Computed values

With DFT (PBE), we obtain for LuCoB2 (space group Pnma) a crystal density of 9.70 g/cm^3, a ΔE vs. competing phases of 33 meV atom⁻¹, a cohesive energy Ec of 6.01 eV per atom and a density of states at the Fermi level of 0.27 per eV per atom.
Calculations on Na3MnAsCl2 (space group P4/nmm) with DFT (PBE) yield a crystal density of 2.89 g/cm^3, a ΔE vs. competing phases of 13 meV atom⁻¹ and a cohesive energy Ec of 3.07 eV per atom.
With r2SCAN meta-GGA, we obtain for LuCuMo2O8 (space group P-1) a crystal density of 6.23 g/cm^3, a ΔE vs. competing phases of 27 meV atom⁻¹ and a cohesive energy Ec of 5.79 eV per atom.
With r2SCAN+U, we obtain for CsMnF4 (space group P1) a crystal density of 3.63 g/cm^3 and a ΔE vs. competing phases of 26 meV atom⁻¹.
Calculations on Tl3BO3 (space group P6_3/m) with r2SCAN+rVV10 yield a crystal density of 8.26 g/cm^3, a ΔE vs. competing phases of -38 meV atom⁻¹ and a cohesive energy Ec of 4.59 eV per atom.
Calculations on Li2AuF5 (space group P4/ncc) with r2SCAN meta-GGA yield a crystal density of 4.46 g/cm^3, a ΔE vs. competing phases of 84 meV atom⁻¹ and a cohesive energy Ec of 3.52 eV per atom.
With r2SCAN meta-GGA, we obtain for Na6O(SO3)(SO4) (space group P3m1) a crystal density of 2.47 g/cm^3, a ΔE vs. competing phases of 78 meV atom⁻¹ and a cohesive energy Ec of 3.95 eV per atom.
Calculations on trigonal Ge2Sb2Te5 with r2SCAN+rVV10 yield a crystal density of 6.34 g/cm^3, a ΔE vs. competing phases of 17 meV atom⁻¹ and a cohesive energy Ec of 3.00 eV per atom. Experiment gives it a density of 6.35 g/cm³ (trigonal, single crystal, X-ray density).
Calculations on La2MnVO6 (space group P21/c) with r2SCAN meta-GGA yield a crystal density of 6.46 g/cm^3, a ΔE vs. competing phases of 17 meV atom⁻¹ and a cohesive energy Ec of 6.41 eV per atom.
Calculations on antiperovskite Mn3HgN (space group Pm-3m) with r2SCAN meta-GGA yield a crystal density of 9.14 g/cm^3, a ΔE vs. competing phases of -28 meV atom⁻¹, a cohesive energy Ec of 3.32 eV per atom and a density of states at the Fermi level of 0.52 per eV per atom.
Calculations on Cl2O4 (space group P2_1) with r2SCAN+D4 yield a crystal density of 2.16 g/cm^3 and a ΔE vs. competing phases of 245 meV atom⁻¹.
With r2SCAN+rVV10, we obtain for Sr2MnO2Cl2 (space group I4/mmm) a crystal density of 4.33 g/cm^3, a ΔE vs. competing phases of 16 meV atom⁻¹ and a cohesive energy Ec of 4.95 eV per atom.
With PBE+U, we obtain for FeSbO3 (space group P4mm) a crystal density of 5.60 g/cm^3.
With r2SCAN meta-GGA, we obtain for BaPr2NiO5 (space group Immm) a crystal density of 6.82 g/cm^3 and a ΔE vs. competing phases of 5 meV atom⁻¹.
Calculations on CaCO3 (space group P2_1) with r2SCAN meta-GGA yield a crystal density of 2.80 g/cm^3 and a cohesive energy Ec of 6.06 eV per atom. When CaCO3 (R-3c) is measured, the density is 2.7102 g/cm³ (293 K, given as specific gravity) and the cohesive energy is 2849.3 kJ/mol (298 K, standard enthalpy of atomisation).
Calculations on TaN (space group P6_3/mmc) (treated as non-magnetic) with r2SCAN meta-GGA yield a crystal density of 15.28 g/cm^3, a cohesive energy Ec of 7.62 eV per atom and a density of states at the Fermi level of 0.14 per eV per atom. In the lab, TaN (hexagonal, P-62m) shows a cohesive energy of 7.8 eV per atom (atomization enthalpy at 298 K, thermochemical cycle). In the lab, TaN (phase not stated) shows a density of 13800 kg/m³.